First-principles data

Task: estimate the TPSSh result for NaLa2TlSe3S in P1 (remark: doubtful: it includes the strain energy of another functional's geometry).
Answer: energy relative to the Pm order 3.786 meV/atom

Task: estimate the r2SCAN result for AlCdCoRh in No. 216 (remark: doubtful: the cells may be in different spin or electronic states, so their differences needn't come from the stated change).
Answer: volume 14.0 Å³ per atom